Computed values

r2SCAN+rVV10 with HSE06 band edges gives a C2/c CaGa₄O₇(201̄)/R3̄m Al₄C₃(0001) heterostructure a valence offset (film less substrate) of -2.70 eV and a conduction offset (film less substrate) of -0.356 eV.

HSE06 with spin–orbit coupling gives the Ga0.4375Al0.5625N/Al0.875In0.125N heterojunction on a (0001) Al0.875In0.125N substrate an electron barrier from the first layer into the second of -0.0549 eV, a calculated first layer's gap of 4.36 eV and a calculated second layer's gap of 4.40 eV.

r2SCAN+rVV10 gives the Pmmn RuB₂(001)/P6̄m2 WC(101̄0) interface, lattice match 3 a work of separation of 4.01 J/m², a shortest distance across of 1.98 Å and a contact potential of -1.80 eV.

r2SCAN+rVV10 with HSE06 band edges gives I-42d CuAlSe2(110) on F-43m GaN(110) a valence offset (film less substrate) of 1.37 eV and a conduction offset (film less substrate) of 0.672 eV.

r2SCAN+rVV10 gives the Pm3̄m K₃AuO(110)/Pm3̄m BaSnO₃(110) interface a work of separation of 0.558 J/m², a shortest distance across of 2.62 Å and an interface dipole of -3.02 eV.

HSE06 with spin–orbit coupling gives the Ga₀.₄₃₇₅Al₀.₅₆₂₅N/In₀.₂₅Al₀.₁₈₇₅Ga₀.₅₆₂₅N heterojunction on a (101̄0) GaN substrate an electron barrier from the first layer into the second of -0.965 eV, a calculated first layer's gap of 4.12 eV and a calculated second layer's gap of 2.83 eV.

r2SCAN+rVV10 with HSE06 band edges gives the R3̄m Bi₃Se₄(0001)/C2 BaTi₂O₅(001) contact (remark: this method failed a lab check: a barrier's change between two metals on one substrate) an electron barrier of 2.69 eV and a hole barrier of 0.880 eV.

r2SCAN+rVV10 predicts that Fm-3m Al(110) on R-3c LaAlO3(01-12), fit 3 has a shortest distance across of 1.75 Å.